Computed values

| formula | system | method | remark | result |
|---|---|---|---|---|
| a free-standing (100) film of 7 cation layers cut from tetragonal (P42/nmc) HfO2 | indexed on a 3.6 × 3.6 × 5.2 Å cell, bare | r²SCAN+rVV10 | not checked against measurements; the k-mesh can miss a band edge | χ (bulk CBM, two-surface average) 1.01 eV |
| freestanding (011)-oriented ZrO2 thin film 8 cation layers thick, cut from the ferroelectric orthorhombic Pca2_1 phase | c as the polar axis, uptake of 2 H2O per surface plus transfer of 1 H⁺ from the positive to the negative surface, cell area 38 Å² | r²SCAN+rVV10 | not checked against measurements; sensitive to the arrangement of H; the k-mesh can miss a band edge | bulk-referenced electron affinity (positive polarization face) 2.92 eV; E_ea relative to the bulk conduction-band edge (negatively polarised face) 1.79 eV |